First-principles data

We ran PW91 on intermetallic PdAu (No. 166) (-0.5% biaxial strain in the (0001) plane ({111} of the parent cubic lattice)) (remark: doubtful) and found that its density of states within about 0.4 eV of the Fermi energy is 0.613 states/eV per atom. We ran r2SCAN on an arsenic-on-oxygen substitution (As<sub>O</sub>) in SiGeN<sub>2</sub>O (No. 4) (25% As doping) and found that its total magnetization of the cell is 1 μ_B and its largest on-site spin moment is 0.399 μ_B.